Calculated properties

| crystal | symmetry | case | theory | work function Φ [eV] |
|---|---|---|---|---|
| (10-10) magnesium germanium nitride surface | R-3m | d_slab = 5.1 Å | PBE+D3 | 3.62 |
| (100) Ge2PdPt surface | Pmn2_1 | d_slab = 3.7 Å | DFT-PBE | 4.83 |